First-principles data

| Formula | Space group | Theory | Electron effective mass [m_e] |
|---|---|---|---|
| rhombohedral LuH2I | R-3m, No. 166 | optPBE-vdW | 1.80 |